| compound | symmetry | system | functional | remark | result |
|---|---|---|---|---|---|
| aqueous Si-N scission of Si(NH2)3-NH2 (SiN cluster model) by 2 HF | - | 3 additional explicit water molecules, 1 M preassociated etchant, alternative associative pathway, not the lowest path found | ωB97M-V/C-PCM//B3LYP-D4 | this method missed its lab check; ωB97M-V's Si-N barriers are far below those from measured etch rates | Gibbs free energy barrier at 25 °C (largest rise from the reactants or any preceding minimum) 32.2 kJ mol⁻¹ |
| amorphous indium gallium zinc oxide with an atomic ratio of In:Ga:Zn = 2:3:1 | - | O atom (bonded to 2 In and 1 Ga; 3.89 Å from the defect) at interstitial H (charge -1; as H on metal; nearest metals Ga at 1.5 Å, Ga at 1.9 Å, Ga at 3.1 Å, Ga at 3.6 Å and In at 3.8 Å) | LAK on r²SCAN geometries | such values missed their lab check; a learned potential made the glass; usually not the lowest form at this charge; includes a lasting rearrangement of the glass | ¹⁷O quadrupolar coupling constant C_Q 3.85 MHz |
| HfZrO4 | Pc | C on O's site next to C on O's site, polar orthorhombic phase, Hf and Zr in alternate (001) planes, charge 0, at a 4-fold site of O, C1 symmetry, local vibrational mode: the only one, mainly a stretch of C-C | RPBE at r²SCAN's lattice | its lab check passed, but had no case like this | harmonic vibrational frequency 1378 cm-1 |
| IrCl(CO)3_ad → Ir(CO)3_ad + Cl_ad on IrSi (011) (Si-terminated, axes b < a < c) | - | - | harmonic transition-state theory on RPBE//rev-vdW-DF2 | it probably has a faster way to split | log10 of the forward rate coefficient in s⁻¹ at 200 °C 5.6; log10 of the forward rate coefficient in s⁻¹ at 300 °C 6.6; log10 of the forward rate coefficient in s⁻¹ at 400 °C 7.3; log10(k_rev/s⁻¹) at 300 °C, per site at unit coverages 0.9; log10 of the reaction probability per gas-surface collision at 300 °C 0.0 |
| gaseous dioxane⁺ | - | doublet, cation of: 1,4-dioxane | ωB97X-D3(BJ) | - | zero-point energy 3.332 eV |
| HfO2(-111) (monoclinic, clean surface) | - | recoil ejection of O from the surface, kick 25° from the outward normal at a random open azimuth to the O atom, which has 2 O-Hf bonds to the surface and is outermost, 1.31 nm² cell at 0 K, one trajectory after a recoil of 11.14 eV | r²SCAN molecular dynamics | - | peak restoring force on O 5.87 eV/Å; height of the O atom above its initial position when the force peaks 0.64 angstrom; exit angle relative to the surface normal as the oxygen breaks free 38 °; E_kin,∥(O) on clearing the surface 0.65 eV; slab KE as O clears the surface 0.23 eV; greatest atomic displacement in the substrate at the instant the recoiling O escapes 0.20 angstrom |
| nickel disilicide (NiSi2) | Fm-3m | Ge_Si defect | PBEsol | not checked against measurements | ΔEf at a hydrostatic volume change ΔV/V0 = -1.5% 50 meV; ΔEf at a hydrostatic volume change ΔV/V0 = +1.5% -49 meV; ΔEf at -2% biaxial strain in the (001) plane 40 meV; ΔEf at +2% biaxial strain in the (001) plane -31 meV; ΔEf at -1% strain under uniaxial stress along [100] 6 meV; ΔEf at +1% strain under uniaxial stress along [100] -5 meV |
| Ga-Zn-O in the amorphous phase (Ga:Zn at. ratio 5:1) | - | O atom (bonded to 4 Ga; to 3 Ga without the defect; 3.41 Å from the defect) at an O vacancy holding one H (charge -1; as H on metal; the missing O was bonded to 3 Ga; nearest metals Ga at 1.5 Å, Ga at 1.7 Å, Ga at 1.9 Å, Ga at 3.3 Å and Ga at 3.5 Å) | r²SCAN | such values missed their lab check; a learned potential made the glass; metals trap two of the electrons, and in HSE06 such forms are almost never as stable as charge +1 | ¹⁷O quadrupolar coupling constant C_Q -1.70 MHz; asymmetry parameter η of the electric field gradient tensor 0.51 |
| wurtzite gallium(III) nitride | P63mc | Na_i defect | r²SCAN | - | net atomic charge of Na from Bader analysis, defect charge state +1 0.79 e |
| N interstitial inside the layer of free-standing monolayer 2H-MoS2 | - | - | r²SCAN+rVV10 | - | favored charge state with the Fermi energy at the gap centre 0.00 e |
| 0.25 ML O(hcp)/Ru(0001)-(2×2) | - | C atom (in C3H7ClSi; bonded to 2 H, C and Si) of reacted Si(nPr)Cl3 (split into C3H7ClSi (on O and Ru) and 2 × Cl (on Ru)), surface coverage 0.99 nm⁻² | r²SCAN ΔSCF on r²SCAN+rVV10 geometries | not checked against measurements; other products may be lower | core-level C 1s binding-energy shift (relative to C bonded to 2 H, C and Si in gaseous Si(nPr)Cl3, after adding the adsorbate-free surface's work function) -1.76 eV; initial-state part of the C 1s shift (relative to C bonded to 2 H, C and Si in gaseous Si(nPr)Cl3, after adding the adsorbate-free surface's work function) 0.09 eV; final-state (screening) part of the C 1s shift (relative to C bonded to 2 H, C and Si in gaseous Si(nPr)Cl3, after adding the adsorbate-free surface's work function) -1.85 eV |
| excess Mo atom in non-crystalline Zn2SiO4 | - | ground-state site in each structural model, averaged over models | DD-PBE0 on r²SCAN geometries | not checked against measurements; a learned potential made the glass | transition level ε(+4/+3) measured from the VBM 2.13 eV |
| corundum (aluminium oxide) | - | F_O-Cl_O pair, in the q = 0 charge state | r²SCAN | - | Bader effective charge of an individual O atom at a distance of 5.5 Å from the defect center -1.68 e |
| wurtzite beryllia | - | Si_O defect | r²SCAN | this charge state isn't settled | nearest-neighbor Si-Be distance (charge state -1) 1.96 angstrom; silicon displacement from the lattice site in the -1 charge state 0.07 angstrom; nearest-neighbor Si-Be distance (charge state -2) 1.93 angstrom; silicon displacement from the lattice site in the -2 charge state 0.08 angstrom |
| CH3NC(CH3)NC(a) → CH2NC(CH3)NC(a) + H(a) on the Rh(111) facet | - | - | harmonic transition-state theory on RPBE//rev-vdW-DF2 | - | log10 of the forward rate coefficient in s⁻¹ at 200 °C 6.3; log10 of the forward rate coefficient in s⁻¹ at 300 °C 7.4; log10 of the forward rate coefficient in s⁻¹ at 400 °C 8.1; log10(k_rev/s⁻¹) at 300 °C, per site at unit coverages 6.8 |
| wurtzite AlN with 8.33% Lu on the cation sublattice | - | (0001) film, εxx = εyy = 0%, single SQS cell (Al44Lu4N48) | r²SCAN+rVV10 | - | mean Bader charge on Al atoms 2.50 e; mean Bader charge on Lu atoms 1.93 e; mean Bader charge on N atoms -2.45 e |
| Fe grown pseudomorphically on Au(100) | - | - | r²SCAN+rVV10 | - | biaxial misfit strain relative to the film's own bcc (100) plane (tensile positive) 1.6 % |
| dissociative attachment process e + CFClBr → F⁻ + CClBr in the gas phase | - | - | ωB97M-V//ωB97X-D3(BJ) | not checked against measurements | minimum energy thermochemically required for the reaction at 0 K 0.86 eV |
| hydrogen-passivated (2×1) reconstruction of the silicon (001) surface, outside the reaction site | - | reaction SiH2Cl2(g) → SiH2Cl* + Cl* (dissociative adsorption) at neighbouring atoms of two dimers in one row (bare Ge and bare Ge), surface cell area 2.36 nm² | RPBE//r²SCAN+rVV10 | r2SCAN+rVV10 missed its lab check on barriers; a barrierless path may exist | barrier height referenced to the adsorbed state 0.37 eV; TS energy vs. separated reactants 0.42 eV; reverse barrier height Eb,rev 1.48 eV; overall energy barrier (largest rise from any state to a later one) 0.42 eV |
| B-doped wurtzite AlN with B on 8.33% of cation sites, confined to alternate (0001) planes | - | Al44B4N48 supercell, zero stress, monodomain | r²SCAN+rVV10 | not checked against measurements | e33 1.46 C/m2; e31 -0.55 C/m2; e15 -0.19 C/m2; e31,eff of a substrate-clamped thin film -0.96 C/m2 |
| Rb2Au3 | Immm | r2SCAN-relaxed structure, a < b < c | r²SCAN + Boltzmann transport with a constant relaxation time | this method missed its lab check on Hall coefficients for a constant mean free path; so anisotropic that a polycrystal's value can lie far from the mean | ordinary Hall coefficient R0 at 295 K in a weak field parallel to a (negative for electron-like carriers) -4.49 ×10⁻¹⁰ m³/C; low-field ordinary Hall constant at 295 K for a field applied along the b direction (positive if hole-like) -5.15 ×10⁻¹⁰ m³/C; 295 K low-field ordinary Hall coefficient (B along c, electrons negative, holes positive) 0.379 ×10⁻¹⁰ m³/C; directionally averaged low-field Hall coefficient R0 at T = 295 K -3.09 ×10⁻¹⁰ m³/C |
| aqueous Si(CH3)2(NH2)-NHSiH3 + HF reaction (Si–N cleavage, SiCN cluster model) | - | 3 extra explicit H2O, [etchant] = 1 M, associative pathway | PBE0-D3(BJ)/SMD//B3LYP-D4 | this method missed its lab check | reactant-complex free energy at 25 °C, referenced to the free reactants -13.4 kJ mol⁻¹; Gibbs free energy of the first transition state (Si-F bond formation) relative to the separated reactants at 25 °C 12.7 kJ mol⁻¹; Gibbs free energy at 25 °C of adduct intermediate Int1 referenced to the infinitely separated reactants -21.1 kJ mol⁻¹; relative Gibbs energy of the adduct INT2 (25 °C, separated reactants as zero) 27.1 kJ mol⁻¹; ΔG(TS3, Si–N cleavage + H transfer) vs. separated reactants at 25 °C 29.6 kJ mol⁻¹; Gibbs free energy change from the separated reactants to the product complex at 25 °C -51.7 kJ mol⁻¹ |
| gaseous AuI2 | - | name: gold diiodide | CCSD(T)//ωB97X-D3(BJ) | not checked against measurements; a ground state's spin is unsure | adiabatic IP 8.76 eV |
| gaseous BiH2(OtBu) | - | - | PBE0-D3(BJ) | - | distance from the central Bi to the ligand H atom 1.801 angstrom; distance from the central Bi to the ligand O atom 2.066 angstrom; IAO partial charge of the central Bi atom 0.73 e; net atomic charge of the central bismuth atom by Bader partitioning 1.20 e |
| dissociation of adsorbed SiI2N(CH3)2 into SiIN(CH3)2* and I* on Si-terminated t-MoSi2(112) (tetragonal) | - | - | rev-vdW-DF2 | the saddle has no imaginary mode on a rigid slab | Si-I bond length in the transition state (breaking bond) 2.69 angstrom; total net Bader charge of the adsorbed species in the TS geometry -0.47 e; zero-point energy contribution to the forward activation barrier -0.01 eV |
| polar orthorhombic (Pca21) ZrO2 with Y on 6.25% of the cation sites and compensating vacancies on 1.56% of the O sites | - | (001) film at +3% biaxial strain, one quasi-random Zr30Y2O63 cell, uniform polarization reversal through the tetragonal structure | r²SCAN+rVV10 | not checked against measurements; the tetragonal structure is no minimum here, so the path may pass by others | E_reversed − E_initial (dopants fixed in place) 11.7 meV per formula unit; c-axis spontaneous polarization, half the polarization change on switching 35.9 μC/cm2 |
| In2O3 (space group Ia-3) with 6.25% of the In atoms replaced by Zr (1.9×10²¹ cm⁻³) | - | uncharged dopants in a regular array, each next to 6 oxygen atoms, r2SCAN lattice as before doping, point symmetry 2 at the dopant, SOC ignored | LAK on r²SCAN geometries | not checked against measurements; another form is close in energy, and other methods may prefer it | height of the Fermi level above the conduction band bottom for rigid-band doping of the pure crystal to the same free-electron density 1.654 eV; N(EF) of the undoped host with rigid bands filled to the same electron concentration 2.4e+21 per eV per cm³ |
| TiSi2 | Cmcm | H migration by the interstitial mechanism, no tunneling, in the fastest direction, along [100] | r²SCAN + harmonic transition-state theory | not checked against measurements; most of the impurity would be trapped at vacancies, so a measured diffusivity would be lower | log₁₀ D (D in m²/s) at 100 °C -9.7; log₁₀ D (D in m²/s) at 400 °C -8.1; log₁₀ D (D in m²/s) at 800 °C -7.4; apparent activation energy of the diffusion coefficient at 400 °C 0.26 eV; log10 D0 (D0 in m²/s, T = 400 °C) -6.2 |
| Pt(MeCp)(CH3)3 adsorbed on Si-terminated PtSi(011) (axes b < a < c) precovered with 3.8 N(CH3)2 per nm² | - | 1.58 nm² surface supercell | rev-vdW-DF2 | - | longest Pt-C bond length in the adsorbate 2.37 angstrom; maximum C-C bond length within the adsorbate 1.49 angstrom |
| bulk LaF3 | P-3c1 | etch reaction LaF3(s) + Hdmae(g) → LaF2(dmae)(g) + HF(g) (dmae = 2-dimethylaminoethoxide) | ωB97M-V//r²SCAN+rVV10 | only r2SCAN+rVV10 has a lab check's verdict | energy change of the overall reaction per etched atom 4.74 eV |
| a 5-atom Ru cluster on bare α-MoO3(010) | - | lowest heaped or upright form | r²SCAN+rVV10 | an atom lies within the surface | d_min(Ru-Ru) in the cluster 2.25 angstrom; min. distance to a surface oxygen atom 1.97 angstrom; Q_Bader of the cluster 2.20 e; Hirshfeld-partitioned net spin moment on the supported cluster 3.5 μ_B; cluster adhesion energy referenced to the unrelaxed gas-phase cluster in its supported shape (positive means bound) 8.07 eV |
| dried amorphous SiO2 surface exposing strained silicon atoms and bearing 1.4 free OH groups per square nanometer | - | band of the Si-O stretch of OH bonded to Si (mixed with the motion of the slab's own bonds; 2 modes per cell), 1.5 nm² supercell | rev-vdW-DF2 | such values missed their lab check in r2SCAN+rVV10; one small patch, and a learned potential made the glass | ω_harm (intensity-weighted mean) 929 cm-1 |